We ran DFT-r2SCAN on Ti₃Co₂Al₃ (P6̄2m) and found that its B_0 is 138 GPa. We ran DFT-r2SCAN on SrPdAu₁₁ (C2/m) and found that its B_0 is 123 GPa. When NaCd₄As₃ (R3̄m) is calculated with DFT-r2SCAN, the B_0 is 40 GPa. When V₅W₂Mo₅ (C2/m) is calculated with DFT-r2SCAN, the B_0 is 248 GPa.